DFT results

Within HISS, a thin (100)-oriented layer of K₂NaScF₆ (about 12 Å thick, with H for the outermost F) is found to have an ionization potential of 5.81 eV.

Within PET-MAD-S 1.6 (machine-learned potential), Va_{Sc}⁰ (16-fold site) in monoclinic Sc₃Cu₇Zn₂ [C2/m] (36-atom cell, from the pure elements) is found to have an E_form of 2.23 eV.

Within PBEsol+DMFT, the (001) facet of orthorhombic CaCuO₂ [Cmcm] (5.7 Å film) is found to have a calculated bandgap of 1.71 eV. In experiments on bulk CaCuO2 (P4/mmm), the band gap is 1.5 eV.

Within optB88-vdW, a thin (010)-oriented layer of ScTiGe₄ (about 9 Å thick (on the ordered crystal's own axes)) is found to have an electron work function of 4.15 eV.

Within hybrid DFT (HSE06), Va_{Be}⁰ (site 1 of 2) in monoclinic Be₂Cd₂Zn₃S₇ [Cm] (42-atom cell) (remark: doubtful: the moment doesn't fit the electron count, so bands are partly filled on this k-mesh) is found to have a calculated largest gap near E_F of 2.751 eV, a calculated HOMO-LUMO gap of 0.000 eV, a net spin magnetization integrated over the cell of 1 μB and a maximum site-projected spin moment of 0.331 μB.

Within hybrid DFT (HSE06), O substituting for F (site 1 of 3) in SrMnF5 [C2/c] (1 in 20) (remark: not the ground state) is found to have a net spin magnetization integrated over the cell of 15 μB and a maximum site-projected spin moment of 3.444 μB.

A neutral Te vacancy (site 4 of 5) in Mg2Cd4SeTe5 [Pmm2] (24-atom cell, from the pure elements) was studied in PET-OMat-S (machine-learned potential), where its E_form equals 2.64 eV.

The (010) surface of SrCrMn2F8 [Cmmm] (11.1 Å film) was studied in DFT (r2SCAN) (remark: not the ground state), where its magnetic moment per atom equals 1.17 μ_B/atom.